1. YKTe4 (space group P4/nbm, tetragonal): sX-LDA calculated band gap 0.41 eV
2. LaNiCuSi2 (space group I-4m2), (100) surface, 6.1 Å film: PBEsol calculated band gap 0.00 eV
3. SnInCu2 (space group Pmmn, orthorhombic): HISS+SOC calculated band gap 0.00 eV
4. WTa11 (space group Cmmm, orthorhombic): HISS calculated band gap 0.00 eV